At the HSE06 at r2SCAN's lattice level, P on the Si site neighboring N on the O site in zircon-type ZrSiO₄ (defect charge +1, Cs point symmetry) shows a ⟨d(P–O)⟩ over 3 O neighbors of the defect P of 1.534 Å and a N–P bond length at the defect of 1.633 Å.